Calculated properties

We ran r2SCAN on the (010) surface of SrLaAu3 (Cmcm) and found that its surface energy is 0.46 J/m². We ran r2SCAN on a (10-10)-oriented surface of Sr<sub>3</sub>ZnTa<sub>2</sub>O<sub>9</sub> (strontium zinc tantalate) (P-3m1) and found that its surface energy is 1.08 J/m². We ran r2SCAN on a (100)-oriented surface of Ba<sub>2</sub>SnS<sub>4</sub> (P2<sub>1</sub>/c) and found that its surface energy is 0.41 J/m². When a (310)-oriented surface of Sc<sub>6</sub>Te<sub>2</sub>Se (C2/m) is calculated with r2SCAN, the surface energy is 0.83 J/m². We ran r²SCAN+rVV10 on a (311)-oriented surface of MoGa<sub>2</sub> (Fddd) and found that its surface energy is 1.86 J/m². When a (100)-oriented surface of Th<sub>2</sub>OsSn (P2<sub>1</sub>/m) is calculated with r²SCAN+rVV10, the surface energy is 1.16 J/m². We ran r2SCAN on a (112)-oriented surface of Mg<sub>3</sub>NbRh<sub>4</sub> (Pmmm) and found that its surface energy is 1.82 J/m². We ran r2SCAN on a (100)-oriented surface of Co<sub>5</sub>O<sub>8</sub> (F-43m) and found that its surface energy is 0.93 J/m². When a (110)-oriented surface of K<sub>2</sub>AuBi (Cmcm) is calculated with r2SCAN, the surface energy is 0.31 J/m². We ran r2SCAN on a (101)-oriented surface of Fe<sub>3</sub>Co (P4/mmm) and found that its surface energy is 2.82 J/m². When a (0001)-oriented surface of ScCrTeO<sub>6</sub> (P-31c) is calculated with r2SCAN (remark: may be polar), the surface energy is 1.94 J/m². We ran r2SCAN on a (111)-oriented surface of Ca<sub>2</sub>CrNbO<sub>6</sub> (P2<sub>1</sub>/c) and found that its surface energy is 1.49 J/m². When a (310)-oriented surface of Mg<sub>3</sub>Ni (P4<sub>2</sub>/mnm) (spin-restricted) is calculated with r2SCAN, the surface energy is 1.04 J/m². When a (11-20)-oriented surface of Cd<sub>5</sub>Te<sub>4</sub>S (R3m) is calculated with r²SCAN+rVV10, the surface energy is 0.35 J/m². We ran r2SCAN on the (110) surface of Ba2CaSi4B2O14 (I-42m) and found that its surface energy is 1.21 J/m². We ran r2SCAN on a (101)-oriented surface of chalcopyrite-type ZGP and found that its surface energy is 0.94 J/m². We ran r2SCAN on a (211)-oriented surface of BaNi<sub>2</sub>Zn<sub>9</sub> (I4<sub>1</sub>/amd) (spin-restricted) and found that its surface energy is 1.10 J/m². We ran PBEsol on a (01-15)-oriented surface of Zr<sub>2</sub>NiAl<sub>3</sub> (R-3m) (spin-restricted) and found that its surface energy is 2.03 J/m². When a (010)-oriented surface of NiC<sub>2</sub>O<sub>4</sub> (nickel(II) oxalate) (P2<sub>1</sub>/c) is calculated with r²SCAN+U, the surface energy is 0.38 J/m². When the (001) surface of BaSrSiO4 (P21/m) is calculated with r2SCAN, the surface energy is 0.66 J/m². We ran r2SCAN on a (102)-oriented surface of BaPd<sub>2</sub>In (Pnma) and found that its surface energy is 0.74 J/m². When the (001) surface of OsAl2 (I4/mmm) is calculated with r2SCAN, the surface energy is 2.13 J/m². We ran r²SCAN+rVV10 on a (023)-oriented surface of Sm<sub>4</sub>AlSe<sub>2</sub> (Cmcm) and found that its surface energy is 1.01 J/m². When a (112)-oriented surface of SrAg<sub>9</sub>Al<sub>2</sub> (I4<sub>1</sub>/amd) is calculated with r2SCAN, the surface energy is 0.98 J/m².